First-principles data

Crystal; Space group; Method; Result
Y3Sc3IrGe2; Amm2; r2SCAN; "4s orbital population per Ge atom (occupied states) 1.4; DOS-weighted average of E − EF over occupied Ge 4s states -8.38 eV; 4p orbital population per Ge atom (occupied states) 3.4; DOS-weighted average of E − EF over occupied Ge 4p states -2.13 eV"
CoRhTeO6; P-31c; r2SCAN+U; "3d orbital population per Co atom (occupied states) 7.1; DOS-weighted average of E − EF over occupied Co 3d states -3.06 eV; 4d orbital population per Rh atom (occupied states) 7.0; DOS-weighted average of E − EF over occupied Rh 4d states -3.06 eV; 5s orbital population per Te atom (occupied states) 0.8; DOS-weighted average of E − EF over occupied Te 5s states -10.26 eV"
C12H14N2O4Zn; P-1; r2SCAN+rVV10; "2p orbital population per N atom (occupied states) 3.2; centroid of the occupied N 2p PDOS (E_VBM = 0) -4.93 eV; 1s orbital population per H atom (occupied states) 0.6; centroid of the occupied H 1s PDOS (E_VBM = 0) -5.65 eV; 3d orbital population per Zn atom (occupied states) 9.9; centroid of the occupied Zn 3d PDOS (E_VBM = 0) -5.27 eV"
La4IrS3; I4/mmm; r2SCAN+rVV10; "3p orbital population per S atom (occupied states) 4.5; DOS-weighted average of E − EF over occupied S 3p states -4.33 eV"